{"formula": "SrAu3Zn", "sg": "I4mm", "xc": "r2SCAN", "Sr 4d partial density of states at the Fermi level per eV per Sr atom": 0.49, "Au 5d partial density of states at the Fermi level per eV per Au atom": 0.063, "Zn 3d partial density of states at the Fermi level per eV per Zn atom": 0.007}
{"formula": "intermetallic NbV₁₄W", "sg": "Cmmm", "xc": "r2SCAN", "Nb 4d partial density of states at the Fermi level per eV per Nb atom": 0.68, "V 3d partial density of states at the Fermi level per eV per V atom": 1.03, "W 5d partial density of states at the Fermi level per eV per W atom": 0.56}
{"formula": "intermetallic Zr₂ZnGa₂", "sg": "C2/m", "xc": "r2SCAN", "Zr 4d partial density of states at the Fermi level per eV per Zr atom": 1.30, "Zn 3d partial density of states at the Fermi level per eV per Zn atom": 0.030, "Ga 4s partial density of states at the Fermi level per eV per Ga atom": 0.012, "Ga 4p partial density of states at the Fermi level per eV per Ga atom": 0.20}
{"formula": "intermetallic ZrRhPdAu", "sg": "Pmmm", "xc": "r2SCAN", "Zr 4d partial density of states at the Fermi level per eV per Zr atom": 0.24, "Rh 4d partial density of states at the Fermi level per eV per Rh atom": 0.045, "Pd 4d partial density of states at the Fermi level per eV per Pd atom": 0.056, "Au 5d partial density of states at the Fermi level per eV per Au atom": 0.025}
{"formula": "intermetallic Ca₂AuGa₄Al₃", "sg": "P4̄m2", "xc": "r2SCAN", "Ca 3d partial density of states at the Fermi level per eV per Ca atom": 0.21, "Au 5d partial density of states at the Fermi level per eV per Au atom": 0.091, "Ga 4s partial density of states at the Fermi level per eV per Ga atom": 0.044, "Ga 4p partial density of states at the Fermi level per eV per Ga atom": 0.23, "Al 3p partial density of states at the Fermi level per eV per Al atom": 0.13}
{"formula": "Fr₂KCu₂Cl₆ (francium potassium copper chloride)", "sg": "C2/m", "xc": "r²SCAN+rVV10", "Cu 3d partial density of states at the Fermi level per eV per Cu atom": 2.36, "Cl 3p partial density of states at the Fermi level per eV per Cl atom": 0.41}
{"formula": "DyPd2Ga", "sg": "Pnma", "xc": "r2SCAN", "Dy 5d partial density of states at the Fermi level per eV per Dy atom": 0.71, "Pd 4d partial density of states at the Fermi level per eV per Pd atom": 0.21, "Ga 4s partial density of states at the Fermi level per eV per Ga atom": 0.069, "Ga 4p partial density of states at the Fermi level per eV per Ga atom": 0.65}
{"formula": "cubic quadruple perovskite CaMn₇O₁₂", "xc": "r²SCAN+U", "Ca 3d partial density of states at the Fermi level per eV per Ca atom": 0.005, "Mn 3d partial density of states at the Fermi level per eV per Mn atom": 0.18, "O 2p partial density of states at the Fermi level per eV per O atom": 0.079}
{"formula": "intermetallic MnFeRhAl", "sg": "P4̄m2", "xc": "r2SCAN", "Mn 3d partial density of states at the Fermi level per eV per Mn atom": 0.23, "Fe 3d partial density of states at the Fermi level per eV per Fe atom": 0.99, "Rh 4d partial density of states at the Fermi level per eV per Rh atom": 0.35, "Al 3p partial density of states at the Fermi level per eV per Al atom": 0.17}
{"formula": "EuPdCuP2", "sg": "I-4m2", "xc": "r2SCAN", "Eu 5d partial density of states at the Fermi level per eV per Eu atom": 0.19, "Eu 4f partial density of states at the Fermi level per eV per Eu atom": 0.79, "Pd 4d partial density of states at the Fermi level per eV per Pd atom": 0.19, "Cu 3d partial density of states at the Fermi level per eV per Cu atom": 0.087, "P 3p partial density of states at the Fermi level per eV per P atom": 0.22}
{"formula": "Ba2 Ge1 In1 Te5", "sg": "Cmc2₁", "xc": "r²SCAN+rVV10", "Ba 5d partial density of states at the Fermi level per eV per Ba atom": 0.064, "In 5s partial density of states at the Fermi level per eV per In atom": 0.015, "In 5p partial density of states at the Fermi level per eV per In atom": 0.051, "Ge 4s partial density of states at the Fermi level per eV per Ge atom": 0.33, "Ge 4p partial density of states at the Fermi level per eV per Ge atom": 0.17, "Te 5s partial density of states at the Fermi level per eV per Te atom": 0.006}
{"formula": "Ag3Ga2Al4", "sg": "P-1", "xc": "r2SCAN", "Ag 4d partial density of states at the Fermi level per eV per Ag atom": 0.067, "Ga 4s partial density of states at the Fermi level per eV per Ga atom": 0.11, "Ga 4p partial density of states at the Fermi level per eV per Ga atom": 0.26, "Al 3p partial density of states at the Fermi level per eV per Al atom": 0.25}